monoclinic Al<sub>4</sub>CdLi<sub>2</sub>Te<sub>8</sub> (#5) by r2SCAN+rVV10 => V/N 31.0 Å³/atom
CdBe4Te5 (I-4m2) by r2SCAN+rVV10 => formation energy -0.44 eV per atom
tetragonal BePt<sub>5</sub>Hf (#123), (113) face by r²SCAN => E<sub>vac</sub> − E<sub>F</sub> 5.10 eV
monoclinic Al<sub>2</sub>Ca<sub>4</sub>Sb<sub>2</sub>Se<sub>3</sub> (#12) by r²SCAN => bulk modulus B 47 GPa
monoclinic NiPr<sub>3</sub>Te (#11) by r2SCAN+rVV10 => V/N 29.0 Å³/atom
FeAs3 (C2/c) by r²SCAN => theoretical density 6.77 g cm⁻³, energy relative to competing phases 50 meV atom⁻¹, energy of cohesion 3.37 eV per atom
tetragonal AlYbLa<sub>2</sub>Br<sub>3</sub> (#123) by r2SCAN+rVV10 => theoretical density 5.29 g cm⁻³, energy relative to competing phases 76 meV atom⁻¹, energy of cohesion 4.16 eV per atom, N(E<sub>F</sub>) 0.40 per eV per atom
monoclinic Mg<sub>6</sub>Ca<sub>12</sub>Sb<sub>4</sub>As<sub>2</sub>S<sub>9</sub> (#12) by r2SCAN+rVV10 => bulk modulus B 54 GPa
LaYRu4Si4 (P4/nmm) by r²SCAN => mean formation energy of a set of vacancies 2.99 eV
cubic InCu<sub>2</sub>Ca (#225) by r²SCAN => formation energy -0.14 eV per atom
orthorhombic Y<sub>3</sub>SiO<sub>5</sub>N (#36) by r²SCAN => theoretical density 4.97 g cm⁻³, energy relative to competing phases 28 meV atom⁻¹, energy of cohesion 6.95 eV per atom
tetragonal Mo<sub>4</sub>Nb<sub>2</sub>Hf<sub>26</sub>C<sub>19</sub>N<sub>13</sub> (#123) by r²SCAN => V/N 11.8 Å³/atom
tellurite (tellurium dioxide) by r2SCAN+rVV10 => magnetization M 0.00 Bohr magnetons per atom
rhombohedral Be<sub>4</sub>ON<sub>2</sub> (#160) by HSE06 => calculated band-gap energy 5.79 eV
BiSiS3 (R-3) by rev-vdW-DF2 => energy barrier for interlayer sliding 1.21 meV/Å^2, interlayer sliding barrier (at the harder gap if there are two) 1.21 meV/Å^2
Sr5Sn2O9 (P42/mnm) by HSE06 => calculated band-gap energy 4.41 eV